First-principles data

freestanding HfO$_2$ membrane with (112) faces and 8 cation layers, derived from the tetragonal P42/nmc polymorph, 3 adsorbed HCl per face per 36 Å² surface unit cell, indices based on a 3.6 × 3.6 × 5.2 Å unit cell by r2SCAN+rVV10 (remark: not checked against measurements; it may have no barrier to the lower form; sensitive to the arrangement of H; only metastable; the k-mesh can miss a band edge) => EA (bulk band edge, mean of both faces) 3.94 eV
the reaction CH3CH(CH3)NC(CH3)O* → CH3CH(CH2)NC(CH3)O* + H* on Co(0001) by harmonic transition-state theory on RPBE//rev-vdW-DF2 => log10(k$_f$/s⁻¹) at 200 °C 3.9, log10(k$_f$/s⁻¹) at 300 °C 5.4, log10(k$_f$/s⁻¹) at 400 °C 6.5, log10 k$_b$ (s⁻¹ per site, unit coverages) at 300 °C 7.9
Pt$_2$LaB (P6$_2$22), after r2SCAN structural relaxation by r2SCAN + spin-orbit coupling => specific Sharvin conductance, (0001) plane 0.257 ×10¹⁵ S/m², specific Sharvin conductance, (10$\bar{1}$0) plane 0.197 ×10¹⁵ S/m², specific Sharvin conductance, (11$\bar{2}$0) plane 0.198 ×10¹⁵ S/m², specific Sharvin conductance, (10$\bar{1}$1) plane 0.222 ×10¹⁵ S/m²
the gas-phase dissociation SiCl3(OMe)⁺ → SiCl3 + OCH3⁺ (rearranged) by ωB97M-V//ωB97X-D3(BJ) (remark: not checked against measurements) => dissociation energy D_0 1.60 eV
NH$_2$/H-terminated Si(100)-(2×1) (one of each per dimer, all NH$_2$ on the same side of the dimer row), band of the symmetric N-H stretch of NH2 bonded to Si (3 modes per cell) at the reacting site before the step N-H* + SiMe3(NMe2) → N-SiMe3* + HNMe2, cell area 1.2 nm² by rev-vdW-DF2 => average bond length for the stretching mode 1.024 angstrom
InGaZnO$_4$ quenched into the amorphous state at 3 K ps⁻¹, O atom (bonded to 2 Ga and 1 Zn; 2.75 Å from the defect) at an O vacancy holding two H (charge 0; as two H on metals; the missing O was bonded to 1 In, 1 Ga and 2 Zn; nearest metals Ga at 1.9 Å, Zn at 2.2 Å, In at 2.4 Å, Zn at 2.5 Å and Ga at 3.5 Å) by DFT-r2SCAN (remark: not checked against measurements; a learned potential made the glass; with the core hole its sign may differ) => O 1s binding energy shift in the initial-state approximation, relative to the O mean in the pristine film -0.14 eV, initial-state ΔBE(O 1s) vs. the same atom without the defect 0.00 eV
interstitial H in a non-crystalline In-Ga-Zn mixed oxide (In:Ga:Zn = 3:1:1 by moles of metal), q = +1, H attached to an O that binds Ga at 2.16 Å, In at 2.22 Å and In at 2.36 Å, with the second-nearest O 2.17 Å from H by DFT-r2SCAN (remark: a learned potential made the glass; this method's wavenumbers just missed their lab check) => ν_O-H (harmonic) 3682 cm⁻¹, O-H bond length 0.970 angstrom, QTAIM charge of H 0.57 e
4H-SiC (P63mc), Y on Si's site, 4H polytype, charge 0, spin 1/2, on the quasi-cubic site of Si, about Cs symmetry, nucleus: Si with 4 C at 1.87 to 1.89 Å, 4.46 Å from the atom with the most spin, mean of 2 alike by DFT-HSE06 (remark: rough, as it's sensitive to the k-mesh; the isotropic part lacks core polarization) => isotropic hyperfine constant a(²⁹Si) -2.17 MHz, anisotropic HF interaction constant b for ²⁹Si (defined by A∥ = a + 2b) -2.73 MHz
amorphous Si$_3$N$_4$ with 4.3 NH$_2$ and 4.3 NH per 100 Å² of surface, bis(ethylbenzene)molybdenum adsorbed on a full inhibitor layer of butanal (bound by butanal → C4H8O*; 0.9 per nm²), 1.16 nm² supercell by optB88-vdW//r2SCAN+rVV10 (remark: not checked against measurements; crowded by its periodic images; one patch of a glass that a learned potential made; the slab has a lower form) => molecular adsorption energy (negative if bound) -1.38 eV
low-k organosilicate glass (SiCOH) with a 1:1 CH3:Si ratio (Si$_{22}$C$_{22}$O$_{33}$H$_{66}$ supercell), one CO2 molecule, bottleneck of one cell, d(center–nearest atom) = 1.13 Å in the unperturbed host, guest–host d$_{min}$ = 2.30 Å for O···H by rev-vdW-DF2 on r2SCAN+rVV10 geometries (remark: not checked against measurements; the glass is a bond-switching model) => permeation activation energy E$_P$ (maximum along the most favorable pathway through the glass, measured from the free gas) 0.58 eV, diffusion barrier (highest point on the lowest-barrier path through the glass, relative to the lowest-energy site) 0.86 eV
the gas-phase ion-pair formation e⁻ + AlMe3(NH3) → AlMe3⁻ + NH3⁺ + e⁻ by ωB97M-V//ωB97X-D3(BJ) (remark: not checked against measurements) => thermochemical threshold at 0 K 11.28 eV
the aqueous conversion of [In(C4H13N3)(H2O)3]³⁺ (distorted octahedral, singlet, ligand bound by 3 amine N) to [In(C4H14N3)(OH)(H2O)3]³⁺ (octahedral, singlet, ligand bound by 2 amine N, protonated at amine N), balanced by liquid water; ligand, in any protonation state: diethylenetriamine by PBE0-D3(BJ)/SMD//B3LYP-D4 with no outer waters (remark: not checked against measurements) => change in standard Gibbs free energy at 25 °C 3.3 kJ/mol
a free-standing (001) film of 6 cation layers cut from polar orthorhombic (Pca21) ZrO2, polar axis c, with 4 H2O taken up on each face per 27 Å² cell, faces named by its polarization as cut by r2SCAN+rVV10 (remark: not checked against measurements; the film left that phase as it relaxed, and what it became depends on the search) => relative change in interlayer spacing from the bulk value for cation layers 1 and 2 (layer 1 at the positive face of the polarisation) 8.9 %, relative change in interlayer spacing from the bulk value for cation layers 2 and 3 (layer 1 at the positive face of the polarisation) -7.0 %, relative change in interlayer spacing from the bulk value for cation layers 3 and 4 (layer 1 at the positive face of the polarisation) 10.4 %, relative change in interlayer spacing from the bulk value for cation layers 4 and 5 (layer 1 at the positive face of the polarisation) -7.0 %, relative change in interlayer spacing from the bulk value for cation layers 5 and 6 (layer 1 at the positive face of the polarisation) 9.3 %
a-SiBCN containing 8 at.% H (Si$_{28}$B$_{24}$N$_{54}$C$_8$H$_{10}$ cell), reaction Si-N + NH3 → Si-NH2 + H-N of one molecule with one Si-N bond, bond selected as typical, Si–N distance 1.75 Å, first shell of 4 N for the attacked Si and 3 Si for the leaving N, Si–N–Si angles involving the bond 99°, 125° by r2SCAN+rVV10 (remark: this method missed its lab check on reaction energies; the glass is a bond-switching model; this glass's gap and easiest reactions may be those of defects; the attacked bond doesn't fully break; the search may have missed a lower form) => product-state energy with the free molecule plus empty glass as the zero of energy (negative = more stable) 3.74 eV
gaseous SnEt⁻, triplet, anion of: ethyltin by B2GP-PLYP-D3(BJ)//ωB97X-D3(BJ) (remark: the singlet is spin-contaminated, so the true gap is probably about twice this) => singlet–triplet electronic energy gap (E$_S$ − E$_T$) 0.21 eV
decomposition of adsorbed Al(CH$_3$)$_2$ to adsorbed Al(CH$_3$) and adsorbed CH$_3$ on Al/Ni-terminated NiAl(110) by r2SCAN+rVV10//rev-vdW-DF2 (remark: this method puts whole depositions too far uphill) => reaction energy with each species adsorbed separately 0.08 eV
the reaction cyclo[C(C(C)(CH2))CHCHC(CH2)CHCH]* → cyclo[C(C(C)(CH))CHCHC(CH2)CHCH]* + H* on Ru(0001) by optB88-vdW//rev-vdW-DF2 (remark: the same calculation in rev-vdW-DF2 missed its lab check) => activation barrier relative to the adsorbed reactant 0.85 eV
amorphous In-Ga oxide (In:Ga = 1:1), In atom (bonded to 6 O at 2.11 to 2.25 Å), defect-free, quenched sample 1 by LAK on r2SCAN geometries (remark: such values missed their lab check, which had only other elements; a learned potential made the glass) => C_Q (e²qQ/h) of ¹¹⁵In -140 MHz
bare TiSi$_2$(001) in the C54 phase, HfCl4 adsorbed on a full inhibitor layer of butylphosphonic acid (bound by BuPO3H2 → PC4H10O3* + H*; 3.8 per nm²), less one molecule per cell,, 1.57 nm² supercell by transition-state theory on r2SCAN+rVV10 (remark: not checked against measurements; the slab has a lower form; with estimated vibrations) => Arrhenius activation energy of molecular desorption at 250 °C 1.79 eV, log10(ν$_{des}$ / s⁻¹) for desorption of the intact molecule at 250 °C 17.6, base-10 logarithm of the rate constant for desorption of the intact molecule in s⁻¹ at 150 °C -3.7, base-10 logarithm of the rate constant for desorption of the intact molecule in s⁻¹ at 250 °C 0.4, base-10 logarithm of the rate constant for desorption of the intact molecule in s⁻¹ at 350 °C 3.2
gaseous P(CF3)2, name: bis(trifluoromethyl)phosphorus by ωB97M-V without VV10//ωB97X-D3(BJ) => permanent dipole moment 1.46 D
Mn single atom on divacancy-defective freestanding h-BN monolayer, activated state for permeation through the membrane by r2SCAN+rVV10 => deformation energy of the sheet 0.92 eV
clean Cu(111), reaction RuO4 → RuO3* + O* at a full inhibitor layer of aniline (bound by aniline → C6H6N* + ½ H2; 5.4 per nm²), A = 1.48 nm², P = 10 Pa by transition-state theory on optB88-vdW//r2SCAN+rVV10 (remark: not checked against measurements; from a constrained structure, not a true saddle; the top may be a constrained point on the way into the layer; with estimated vibrations) => common logarithm of the forward reaction rate coefficient (per second, from the adsorbed state) at 250 °C -24.9
Si$_2$N$_2$O on (001) silicon, mean line of the regular O atoms inside the amorphous Si2N2O in a stack by PBEsol ΔSCF on HSE06 geometries (remark: one small model of the interface) => O 1s core-level binding energy referenced to the Si VBM, calibrated against one measured line 531.99 eV
a-Al$_2$O$_3$ substrate with 7.2 OH per nm² after the Ru(PhEt)(Et-chd) precursor has reacted with a surface O-H group to give bound O-Ru(PhEt)(Et-chd·H), H2 adsorbed, A = 1.11 nm², P = 10 Pa by transition-state theory on HSE06-D3(BJ)//r2SCAN+rVV10 (remark: not checked against measurements; one patch of a glass that a learned potential made; the slab has a lower form) => log10(θ) at adsorption-desorption equilibrium for the intact molecule, 250 °C, reactions ignored -7.2
porous low-k organosilicate glass (SiCOH) with two methyl groups per three Si atoms (simulated as Si$_{27}$C$_{18}$O$_{45}$H$_{54}$), reaction Si-O + HF → Si-F + H-O of one molecule with one Si-O bond, for the bond with the lowest-energy transition state found by r2SCAN+rVV10 (remark: barely checked against measurements; the glass is a bond-switching model; probably about 0.2 eV too low, to judge by coupled cluster on molecules) => energy barrier relative to the most stable pre-reaction complex at the bond 1.10 eV
Mg in place of Li at the 180° domain wall on (11-20) in R3c LiNbO3, the Y wall, charge +1, defect at (0.25, 0.25, 0.25) of the non-polar parent's rhombohedral cell, one defect per 82 Å² of wall by PBEsol on r2SCAN+rVV10 geometries (remark: not checked against measurements; uncorrected for its images' field, which can attract the wall) => ΔE‡ of the domain-wall step through the defect, easier direction 0.404 eV, barrier to the wall stepping through the defect in the less favorable direction 0.444 eV, largest overall uphill energy for the domain wall to get past the defect, easier of the two directions 0.499 eV, maximum cumulative energy rise as the domain wall passes the defect, harder direction 0.502 eV
CH$_3$N(CH$_3$)CH$_2$CHN(CH$_2$)CH$_3$(ads) → CH$_3$N(CH$_3$)CH$_2$CN(CH$_2$)CH$_3$(ads) + H(ads) on Si-terminated NiSi$_2$(111) by r2SCAN+rVV10//rev-vdW-DF2 (remark: not checked against measurements) => reaction energy with each species adsorbed separately -0.42 eV
gas-phase reaction Ti(OMe)4 + H2O → Ti(OH)(OMe)3 + MeOH by ωB97M(2)//PBE0-D3(BJ) (remark: not checked against measurements) => ΔrH(298 K) 11.7 kJ/mol
near-interfacial V_O defect with one N atom added, a-Al$_2$O$_3$ on a-In$_3$GaZn$_2$O$_8$, at a depth of 0.6 Å in amorphous In$_3$GaZn$_2$O$_8$ from interface 2 by HISS (remark: one site in one model; a metastable level in HSE06; includes a wider rearrangement of the stack; the same calculation in HSE06 missed its lab check) => Fermi level above the amorphous In$_3$GaZn$_2$O$_8$ VBM at which charge states +3 and +2 have equal formation energy 1.99 eV, Fermi level above the amorphous In$_3$GaZn$_2$O$_8$ VBM at which charge states +2 and +1 have equal formation energy 1.92 eV
gaseous pentaethoxotantalum (Ta(OEt)5), Ta atom (bonded to 5 O), single molecule in vacuum by HSE06 ΔSCF on r2SCAN+rVV10 geometries (remark: its lab check passed, but lacked some of these elements; its calibration, in a metal, may not carry over; less sure for a transition metal in a compound) => binding energy E$_b$ of the tantalum 4f7/2 level with respect to the vacuum level on a scale anchored to one measured peak 31.23 eV
gas-phase dissociative electron attachment e⁻ + ZrCl(OEt) → ZrCl⁻ + OEt by ωB97M-V//ωB97X-D3(BJ) (remark: not checked against measurements; a ground state's spin is unsure; a structure keeps a stray imaginary mode) => thermochemical threshold at 0 K 4.03 eV
F_O in amorphous In-Ga-Zn-O (In:Ga:Zn = 2:3:1), mean across 4 sites, local environment of the replaced O: 1 × In + 2 × Ga by DFT-HSE06 (remark: a learned potential made the glass; not checked against measurements) => energy change on filling the oxygen vacancy from ½F$_2$ (charge 0 before and +1 after, Fermi level at the conduction band edge, negative if favourable) -4.18 eV, energy change on filling the oxygen vacancy from ½F$_2$ (charge +2 before and +1 after, Fermi level at the conduction band edge, negative if favourable) -4.65 eV